Calculated properties

tetragonal MnFePt2 (I-4m2, No. 119), -0.5% uniaxial deformation along [001] | DFT (PBE) | unit-cell edge length a: 3.782 Å | c-axis lattice parameter: 7.976 Å | volumetric mass density: 14.58 g cm⁻³ | average nearest-neighbor distance ⟨dNN⟩: 2.674 Å | minimum first-shell distance around Mn: 2.674 Å | distance from Mn to its farthest first-shell neighbor: 2.748 Å
orthorhombic TiNbGe2 (Cmmm, No. 65) | DFT (PBEsol) | unit-cell edge length a: 3.601 Å | b-axis length: 4.696 Å | c-axis lattice parameter: 7.589 Å | volumetric mass density: 7.402 g cm⁻³ | average nearest-neighbor distance ⟨dNN⟩: 2.597 Å